Compound, Case, Theory, Remark, Result
oxygen vacancy near the a-HfO2/a-In3GaZn2O8 interface, "in the amorphous In3GaZn2O8, 2.9 Å away from interface 1", HISS, one site in one model; a metastable level in HSE06; the glass itself may hold the carrier; the same calculation in HSE06 missed its lab check, (+1/0) charge transition level above the a-In3GaZn2O8 VBM 2.92 eV
an O vacancy with added 2 H near the interface of amorphous Al2O3 on amorphous In3GaZn2O8, 0.4 Å into the amorphous Al2O3 from interface 1, TASK, one site in one model; the passivant doesn't stay bonded at the defect; the same calculation in HSE06 missed its lab check, (+4/+2) charge transition level above the a-In3GaZn2O8 VBM 1.73 eV